When the band of the antisymmetric N-H stretch of weakly hydrogen-bonded NH2 bonded to Si (one mode per cell) at the reacting site after the step N-H* + SiH3(NiPr2) → N-SiH3* + HNiPr2 on β-Si3N4(0001) with NH2 and NH coverages of 6.0 and 6.0 nm⁻² (1.5 nm² cell) is calculated with GGA-PBEsol (remark: not checked against measurements; the product may have lower forms; rough, from few k-points), the absolute IR intensity A per cell (E ∥ surface, both directions summed) is 39 km/mol. We ran transition-state theory on rev-vdW-DF2//r²SCAN+rVV10 on the reaction Ru(cymene)(chd) → C16H21Ru* + H* (by C-H scission; Ru(cymene)(chd) = (1,3-cyclohexadiene)(p-cymene)ruthenium) at a full inhibitor layer of aniline (bound by aniline → C6H6N* + ½ H2; 1.9 per nm²), less one molecule per cell, on Ru (0001), bare (1.57 nm² cell, gas at 10 Pa) (remark: not checked against measurements; a higher saddle may lie on the way; with estimated vibrations) and found that its lg(k_rev/s⁻¹), T = 250 °C is 11.4 and its base-10 logarithm of the reactive sticking coefficient, 250 °C is 0.0. We ran CCSD(T)//PBE0-D3(BJ) on the gas-phase reaction cyclo[CH(CH3)CH2CH2CH2CH2] → cyclo[CH(CH3)CH2CH2CHCH] + H2 (remark: not checked against measurements) and found that its ΔH_298K of reaction is 113.2 kJ/mol. When an isolated system of one neutral tungsten atom and one neutral gold atom (lowest electronic state found, relative to the separate atoms) is calculated with scalar-relativistic PBE0 (remark: not checked against measurements; lacks spin-orbit coupling, which matters here), the V(r = 1.1 Å) is 192.6 eV, the V(r = 1.2 Å) is 120.8 eV, the V(r = 1.3 Å) is 76.45 eV, the V(r = 1.4 Å) is 48.69 eV, the V(r = 1.5 Å) is 30.91 eV and the V(r = 1.6 Å) is 19.24 eV. We ran RPBE on rescaled PBEsol geometries on a free-standing [111] nanowire (d = 0.44 nm) of Pt in Fm-3m, cubic (7 atoms per repeat, 300 K, current along the wire) (remark: not checked against measurements) and found that its ballistic conductance is 2.27 G₀, its ballistic conductance per unit area is 1.09 ×10¹⁵ S/m², its per-area ballistic conductance ratio (G/A)/(G/A)_bulk is 0.550, its conductivity relative to bulk at the same constant relaxation time is 0.454 and its majority-spin ballistic conductance fraction G_maj/(G_maj + G_min) is 65 %. We ran HSE06 (relaxed in HSE06) on fluorine interstitial (F_i) in amorphous InGaZnO4 (at a site where it rests at charge -1 as a fluoride ion, with F bonded to Ga at 1.88 Å, In at 2.39 Å, Fermi level at the conduction band minimum, against ½F2) (remark: a learned potential made the glass; not checked against measurements; one site in one model; includes a lasting rearrangement of the glass) and found that its E_f (q = -1) is -3.34 eV. We ran r2SCAN meta-GGA on a Zn atom (bonded to 4 O; 3.11 Å from the defect) at an O vacancy holding one H (charge -1; as H on metal; the missing O was bonded to 3 In; nearest metals In at 1.7 Å, In at 2.1 Å, In at 2.3 Å, Ga at 3.0 Å and Zn at 3.1 Å) in amorphous multicomponent oxide with In, Ga and Zn cations in a mole ratio of 4:2:3 (remark: not checked against measurements; a learned potential made the glass; it may ionize in a larger cell; metals trap two of the electrons, and in HSE06 such forms are almost never as stable as charge +1; without the cell's charged background, about 0.2 eV higher per unit of positive charge; with the core hole its sign may differ) and found that its initial-state Zn 1s binding energy relative to the average for zinc in the defect-free film is 0.03 eV and its initial-state chemical shift of the Zn 1s XPS binding energy from the same atom's defect-free value is 0.22 eV. When initially unpassivated aluminum (110) surface with bromine adsorbed to an areal density of 17.8 atoms/nm² (0.90 nm² cell) is calculated with r²SCAN+rVV10 (remark: a rebuilt layer, which a real surface needn't reach), the mean net Bader charge on added Br coordinated to 2 Al and lying more than 0.6 Å below at least one of them is -0.83 e and the average d(Br–Al) (added Br bound to 2 Al, one or more of which sit over 0.6 Å above it) is 2.536 Å. When the reaction of H3PO4 with Ge(OH)3(OGe(OH)3) in aqueous solution to form P(O)(OH)2(OGe(OH)3) and Ge(OH)4 (undissociated molecules at 1 mol/L in pure water, no explicit solvent) is calculated with PBE0-D3(BJ)/SMD//B3LYP-D4 (remark: checked against only a few measurements), the reaction free energy at 25 °C is -1.5 kJ/mol. We ran r²SCAN+rVV10 on a free-standing Hf0.5Zr0.5O2 slab (parent phase: polar orthorhombic Pca21, orientation: (100), cation layers: 8) (polar axis c, Hf and Zr in alternate planes, with 2 × (O replaced by 2 F) on each face per 26 Å² cell) (remark: not checked against measurements) and found that its layer-averaged cation Bader charge (cation layer 1, numbered from the positive face of the polarisation) is 2.76 e, its layer-averaged cation Bader charge (cation layer 2, numbered from the positive face of the polarisation) is 2.67 e, its layer-averaged cation Bader charge (cation layer 3, numbered from the positive face of the polarisation) is 2.67 e, its layer-averaged cation Bader charge (cation layer 4, numbered from the positive face of the polarisation) is 2.67 e, its layer-averaged cation Bader charge (cation layer 5, numbered from the positive face of the polarisation) is 2.67 e and its layer-averaged cation Bader charge (cation layer 6, numbered from the positive face of the polarisation) is 2.67 e. When a surface Mo atom (bonded to H and 10 Mo, and to C and Mo of the adsorbate; 0.1 Å above the adsorbate-free surface's top heavy atom; one of 2 alike) beside reacted Mo(C6H6)2 (split into C12H11Mo (on Mo) and H (on Mo)) on bare (110)-oriented molybdenum surface (coverage 0.89 per nm²) is calculated with PBEsol ΔSCF on r²SCAN+rVV10 geometries (remark: its lab check passed, but had no case like this; other products may be lower), the Mo 3d5/2 binding energy (referenced to the Fermi level, calibrated to one measured line) is 227.78 eV and the Mo 3d5/2 core-level shift with respect to the substrate line is -0.11 eV. We ran HSE06 hybrid DFT on substitutional iron (Fe_Ga) with additional hydrogen near the a-Al2O3/a-InGaZnO4 heterointerface (2.3 Å into the amorphous InGaZnO4 from interface 1) (remark: one site in one model; this method missed its lab check) and found that its isotropic hyperfine coupling constant A_iso of the 57Fe nucleus with the most spin density, charge state 0 is -26.6 MHz. When a Zn atom (bonded to 4 O; 3.56 Å from the defect) at an O vacancy holding two H (charge 0; as two H on metals; the missing O was bonded to 4 Zn; nearest metals Zn at 1.9 Å, Zn at 2.0 Å, Zn at 2.1 Å, Zn at 2.1 Å and Zn at 3.7 Å) in amorphous In-Ga-Zn oxide (In:Ga:Zn = 1:1:4) is calculated with r2SCAN meta-GGA (remark: such values missed their lab check; a learned potential made the glass; includes a lasting rearrangement of the glass), the ⁶⁷Zn C_Q is 28.1 MHz and the quadrupolar asymmetry parameter ηQ is 0.06. We ran GGA-PBEsol on B_i diffusion in cassiterite (SnO2) (path: the lowest for long-range travel along one line, charge +3) (remark: not checked against measurements) and found that its lowest principal value of the elastic dipole difference, saddle point minus orientation-averaged ground state (positive = expansive) is -3.0 eV, its intermediate principal component of the activation elastic dipole, saddle point minus orientation-averaged ground state (positive if it expands the crystal) is -2.6 eV and its ΔP_max, largest principal elastic dipole of the transition state after subtracting the orientation-averaged ground-state dipole (positive for dilatation of the crystal) is 7.0 eV. We ran r²SCAN + Boltzmann transport with a constant mean free path on SrZn5 in P6/mmm, hexagonal (r2SCAN structure) (remark: this method missed its lab check) and found that its normal Hall coefficient at 295 K (low field along a, negative for n-type conduction) is 1.72 ×10⁻¹⁰ m³/C, its ordinary Hall resistivity per unit field ρH/B at 295 K for weak B along c (negative for electron-like conduction) is 0.203 ×10⁻¹⁰ m³/C and its directional mean of the ordinary Hall coefficient for ωcτ ≪ 1 at 295 K (RH < 0 for electrons) is 1.22 ×10⁻¹⁰ m³/C. We ran RPBE//rev-vdW-DF2 on the reaction Ni(tmeda)Cl* → Ni(tmeda)* + Cl* on Si-terminated NiSi2(111) (tmeda: tetramethylethylenediamine) (remark: this method puts whole depositions too far uphill) and found that its ΔE_rxn (species adsorbed separately) is -0.53 eV. When polar orthorhombic HfO2 (space group 29) with cation-site Y at 12.5% and compensating O vacancies on 3.12% of the O sublattice (stress-free, one quasi-random Hf28Y4O62 cell, single domain, axis 1 the long one and 3 along the polarization as counted from fluorite) is calculated with r2SCAN meta-GGA (remark: not checked against measurements), the stiffness tensor element c44 is 79 GPa, the stiffness tensor element c55 is 62 GPa and the stiffness tensor element c66 is 104 GPa. When Cu at the Σ9 (221)[1-10] symmetric tilt grain boundary in fcc Rh (one solute atom per 0.87 nm²) is calculated with RPBE (remark: only its sign in r2SCAN was checked against measurements), the change in ideal work of separation per segregant atom, Rice-Wang thermodynamic model, segregant at its most favourable site on either fracture surface (negative if embrittling) is -0.48 eV. We ran rev-vdW-DF2//r²SCAN+rVV10 on bis(diethylamino)silane adsorbed on amorphous SiO2 film surface with an areal OH density of 4.1/nm² (1.45 nm² cell) (remark: not checked against measurements; one patch of a glass that a learned potential made; the reference surface relaxed to a lower form; the slab has a lower form) and found that its adsorption energy for molecular (undissociated) adsorption, negative if favourable is -1.11 eV. When the gas-phase dissociative ionization e⁻ + Si(CF3)2 → Si(CF3)⁺ (rearranged) + CF3 + 2 e⁻ is calculated with B2GP-PLYP-D3(BJ)//ωB97X-D3(BJ) (remark: not checked against measurements), the thermochemical threshold Eth(0 K) is 9.41 eV. When the aqueous cleavage of the In-N bond of In(OH)2(H2O)-NHIn(OH)2(H2O) (a cluster model of InN) by HF with H3O⁺ (3 further explicit waters, etchant at 1 mol/L, its parts already together, a path on which the metal first binds the new group) is calculated with r²SCAN-D4/SMD//B3LYP-D4 (remark: this method missed its lab check; the metal has fewer neighbors than in many solids, so may react far more easily than its film; the metal may hold too few waters; ωB97M-V's barriers on metals are below measured ones; forms with a further bridge, which can be much lower, were left out), the activation free energy at 25 °C (largest rise from the reactants or any earlier minimum) is 66.2 kJ/mol and the decadic logarithm of the Eyring–Polanyi rate per bond in s⁻¹ at 25 °C with the pre-formed etchant complex at 1 mol dm⁻³ is 1.2. We ran HSE06 hybrid DFT on a Se atom occupying an O lattice site (Se_O) in monoclinic HfO2 (on the O site with 4 Hf neighbours at a mean 2.20 Å, net spin 0 μB at charge +6 and 1 μB at charge +5, in a metastable form at charge +6) (remark: it has rearranged away from the named sites; one charge is never the lowest (negative U); an unsure charge correction) and found that its ΔQ (+6/+5) is 9.08 amu^½ Å and its largest atomic displacement between the +6 and +5 charge states is 0.71 Å. When MoO2Cl2 adsorbed on fluorinated rutile TiO2(110), with 5.2 terminal F and 5.2 bridging F per nm² (coverage 0.87 per nm², intact) is calculated with rev-vdW-DF2//r²SCAN+rVV10 (remark: not checked against measurements; depends on the slab's thickness; the surface is metastable, as it has a lower form), the binding energy to the surface (negative if bound) is -0.31 eV. When the reaction InCH3(g) + H* → InH(CH3)* (insertion in a surface bond) at a surface P atom on InP(001)-2×2:H (one H on each dimer, 1.39 nm² cell) is calculated with transition-state theory on r²SCAN+rVV10 (remark: not checked against measurements; a lower path may exist), the log₁₀ of the rate of crossing the barrier from the gas, per free site, in s⁻¹, at p = 1 Torr and T = 400 °C is 3.7, the log₁₀ of the rate of crossing the barrier from the gas, per free site, in s⁻¹, at p = 1 Torr and T = 550 °C is 3.7, the log₁₀ of the rate of crossing the barrier from the gas, per free site, in s⁻¹, at p = 1 Torr and T = 700 °C is 3.6, the log10[k(400 °C)/s⁻¹], starting from the adsorbed state is 8.5, the log10[k(550 °C)/s⁻¹], starting from the adsorbed state is 9.5 and the log10[k(700 °C)/s⁻¹], starting from the adsorbed state is 10.1.